First-principles data

crystal & space group & case & functional & remark & result \\
\hline
CuMn$_3$S$_8$Sn$_2$ & R3m, No. 160 & - & PBEsol+DMFT & - & maximum dynamically screened moment of a d shell in the paramagnetic state 1.932 Bohr magnetons; largest equal-time local magnetic moment of any d shell 2.576 Bohr magnetons \\
As$_2$CoO$_6$ & P$\bar{3}$1m, No. 162 & (11$\bar{2}$0) facet, t$_{film}$ = 9.6 Å & PBEsol+DMFT & not the ground state & maximum dynamically screened moment of a d shell in the paramagnetic state 2.917 Bohr magnetons; largest equal-time local magnetic moment of any d shell 2.935 Bohr magnetons \\
Al$_4$CoRh$_5$ & P4/mmm, No. 123 & (110) facet, t$_{film}$ = 4.2 Å & PBEsol+DMFT & - & maximum dynamically screened moment of a d shell in the paramagnetic state 1.833 Bohr magnetons; largest equal-time local magnetic moment of any d shell 2.011 Bohr magnetons \\
Co$_3$Ni$_4$Pd & R3m, No. 160 & - & PBEsol+DMFT & - & maximum dynamically screened moment of a d shell in the paramagnetic state 1.318 Bohr magnetons; largest equal-time local magnetic moment of any d shell 1.792 Bohr magnetons \\
AlMn$_2$Si & I4/mmm, No. 139 & - & PBEsol+DMFT & - & maximum dynamically screened moment of a d shell in the paramagnetic state 2.064 Bohr magnetons; largest equal-time local magnetic moment of any d shell 2.643 Bohr magnetons \\
AlCoRhZn & F$\bar{4}$3m, No. 216 & - & PBEsol+DMFT & - & maximum dynamically screened moment of a d shell in the paramagnetic state 0.246 Bohr magnetons; largest equal-time local magnetic moment of any d shell 1.372 Bohr magnetons; quasiparticle mass renormalisation 1.467 \\
WC-type CMo & - & substitutional ruthenium on the molybdenum site (Ru$_\text{Mo}$), 1-in-18 replacement & PBEsol+DMFT & - & maximum dynamically screened moment of a d shell in the paramagnetic state 0.099 Bohr magnetons; largest equal-time local magnetic moment of any d shell 1.707 Bohr magnetons \\
FeHf$_3$Pt$_{12}$ & P4/mmm, No. 123 & substitutional tantalum on the hafnium site (Ta$_\text{Hf}$) (site 1 of 2), 1-in-6 replacement & PBEsol+DMFT & - & maximum dynamically screened moment of a d shell in the paramagnetic state 3.069 Bohr magnetons; largest equal-time local magnetic moment of any d shell 3.166 Bohr magnetons \\
MnSi$_2$ & I4/mmm, No. 139 & - & PBEsol+DMFT & - & maximum dynamically screened moment of a d shell in the paramagnetic state 0.822 Bohr magnetons; largest equal-time local magnetic moment of any d shell 1.930 Bohr magnetons \\
RuSe$_2$ & C2/m, No. 12 & two-dimensional (2D) nanosheet, layer count 2 & PBEsol+DMFT & - & maximum dynamically screened moment of a d shell in the paramagnetic state 0.028 Bohr magnetons; largest equal-time local magnetic moment of any d shell 1.488 Bohr magnetons \\
D019 SnTi$_3$ & P6$_3$/mmc, No. 194 & substitutional manganese on the tin site (Mn$_\text{Sn}$), 16.7% Mn-doped & PBEsol+DMFT & - & maximum dynamically screened moment of a d shell in the paramagnetic state 3.259 Bohr magnetons; largest equal-time local magnetic moment of any d shell 3.497 Bohr magnetons \\
L12 Rh$_3$Ta & - & - & PBEsol+DMFT & - & maximum dynamically screened moment of a d shell in the paramagnetic state 0.048 Bohr magnetons; largest equal-time local magnetic moment of any d shell 1.263 Bohr magnetons; quasiparticle mass renormalisation 1.133 \\
Ag$_2$CoNi$_2$Rh & P1, No. 1 & - & PBEsol+DMFT & - & maximum dynamically screened moment of a d shell in the paramagnetic state 1.537 Bohr magnetons; largest equal-time local magnetic moment of any d shell 1.852 Bohr magnetons; quasiparticle mass renormalisation 3.812 \\
naquite (FeSi) & - & substitutional lithium on the silicon site (Li$_\text{Si}$), 1-in-16 replacement & PBEsol+DMFT & - & maximum dynamically screened moment of a d shell in the paramagnetic state 0.760 Bohr magnetons; largest equal-time local magnetic moment of any d shell 1.830 Bohr magnetons \\
MgVCo2 & P4/mmm & neutral V vacancy, 32-atom cell & PBEsol+DMFT & - & maximum dynamically screened moment of a d shell in the paramagnetic state 0.300 Bohr magnetons; largest equal-time local magnetic moment of any d shell 1.862 Bohr magnetons \\
Ga$_4$Mn$_2$Y & I4/mmm, No. 139 & - & PBEsol+DMFT & - & maximum dynamically screened moment of a d shell in the paramagnetic state 2.822 Bohr magnetons; largest equal-time local magnetic moment of any d shell 3.194 Bohr magnetons \\